Computed values

RPBE on r²SCAN geometries run on cubic OsAl (space group Pm-3m, #221), hafnium substituting for aluminum (Hf_{Al}) (remark: not checked against measurements) finished: Hf impurity formation energy, referenced to bulk Hf and bulk Al = -0.37 eV
r²SCAN ΔSCF on r²SCAN+rVV10 geometries run on bare (0001) face of beta-Si3N4, surface Si atom (bonded to 3 N, and to Xe of the adsorbate; 0.4 Å below the adsorbate-free surface's top heavy atom) beside reacted XeF2 (split into Xe (on Si) and 2 × F (on Si)), coverage 0.67 per nm² (remark: its lab check passed, but had no case like this; the surface is metastable, as it has a lower form; other products may be lower; less sure, as electrons probably drifted into a level that the hole pulls down) finished: Si 2p3/2 core-level binding energy (CLBE, from the surface's pre-adsorption vacuum level, aligned to one measured peak) = 107.24 eV, Si 2p3/2 CLS relative to the substrate component = 0.43 eV, Si 2p3/2 core-level shift from the substrate line (final-state part only) = -0.19 eV
r²SCAN ΔSCF on HSE06 geometries run on film of HfO2 on SiO2-covered Si(110), O atom (bonded to 2 Si at 1.62 to 1.65 Å with an angle of 140°; 4.4 Å from the defect's centre; 0.6 Å into the amorphous SiO2 from the Si/SiO2 interface at the channel's lower face) at interstitial H (charge -1; 0.6 Å into the amorphous SiO2 from the SiO2/HfO2 interface nearest the channel's lower face) in a stack (remark: atoms' shifts narrowly missed their lab check; one small model of the interface) finished: O 1s XPS peak shift on the binding-energy scale, measured from the mean position inside the defect-free amorphous SiO2 covering the top of the channel = -0.95 eV
PBE0-D3(BJ) on r²SCAN+rVV10 geometries run on glassy SnO2, reaction Sn-O + H2O → Sn-OH + H-O of one molecule with one Sn-O bond, at one 1.93 Å bond picked for a low transition state, with the attacked Sn bonded to 5 O, and the leaving O to 2 Sn at an angle of 128° to the bond (remark: barely checked against measurements; a learned potential made the glass; probably about 0.2 eV too low, to judge by coupled cluster on molecules; the search is unsure in glasses with a metal; next to no barrier is left with zero-point energy; the attacked bond doesn't fully break) finished: reaction barrier measured from the molecule's most stable state beside the bond = 0.03 eV